Simulation summary

ordered Ta0.5Nb0.5C (#187), neutral Ta-on-Nb antisite (TaNb), 32-atom supercell; PBE; average DOS within approximately ±0.4 eV of the Fermi level: 0.227 states/eV per atom
CoNiSi2V2 (#115), Cr atom occupying a vanadium lattice site (Cr(V)), substituted fraction x = 1/8; r²SCAN; average DOS within approximately ±0.4 eV of the Fermi level: 0.484 states/eV per atom; spin polarization near the Fermi level: 63.43 %; total spin magnetic moment of the cell: 4.954 μB; maximum spin magnetic moment on a single atom: 3.092 μB
AlCuNb2 (#47), Zn atom occupying a Cu lattice site (ZnCu), +1% equibiaxial strain parallel to (001), a {100} plane of the underlying tetragonal lattice, Zn doping level 25%; optB88-vdW; average DOS within approximately ±0.4 eV of the Fermi level: 0.603 states/eV per atom
TaMoS4 (P-6m2), under -1.2% of biaxial strain in the (0001) plane; PBE+D3(BJ) (remark: doubtful); average DOS within approximately ±0.4 eV of the Fermi level: 0.324 states/eV per atom
Co3Nb2RuTi2 (#69); PBEsol; average DOS within approximately ±0.4 eV of the Fermi level: 0.971 states/eV per atom; spin polarization near the Fermi level: 16.95 %; maximum spin magnetic moment on a single atom: 1.153 μB; mixing enthalpy with respect to P4/mmm TiNbRu2 and P4/mmm TiNbCo2: 5.059 meV per atom
LaPd2Sb2 (#129), Ge atom occupying a Sb lattice site (GeSb) (5-fold site), 12.5% Ge substitution; PBEsol; average DOS within approximately ±0.4 eV of the Fermi level: 0.436 states/eV per atom
CsCd4As3 (C2/m); PBE; average DOS within approximately ±0.4 eV of the Fermi level: 0.073 states/eV per atom
Co3PtSi4 (#146), Ni atom occupying a Si lattice site (NiSi) (next to 6 Co, 1 Pt and 6 Si), 25% Ni substitution; PBE; average DOS within approximately ±0.4 eV of the Fermi level: 0.903 states/eV per atom; spin polarization near the Fermi level: -23.12 %; total spin magnetic moment of the cell: 1.398 μB; maximum spin magnetic moment on a single atom: 0.397 μB